DFT results

At the PBEsol level, Ta3V3GaGe (R3, rhombohedral) shows an atomic volume of 15.0 Å3/atom.
According to PBE+U, CsKCrF5 (Cmcm) has an a-axis lattice constant of 6.162 Å, a cell parameter along the b axis of 15.10 Å and a cell length c of 6.532 Å.
At the PBE level, ZrTiO4 (C2/m) (-1% biaxial strain in the (001) plane) shows an elastic strain energy of 2.232 meV atom⁻¹ and a mean biaxial stress (tension positive) of -2.568 GPa.
In experiments on unstrained PtCu (L1_1 (rhombohedral, ordered), R-3m), a = 2.7, c = 12.9 Å. In experiments on unstrained PtCu (rhombohedral mineral, R-3m), the density is 15.63 g/cm³ (calculated from X-ray cell). According to PBE, L1₁-ordered PtCu (+2% biaxial strain in the (0001) plane) has an a-axis lattice constant of 2.791 Å, a cell length c of 12.78 Å, a ρ_calc of 14.95 g cm⁻³, an average distance from each atom to its closest neighbor of 2.671 Å, a minimum distance from Pt to its nearest neighbors of 2.671 Å and a longest Pt bond length in the first coordination shell of 2.791 Å.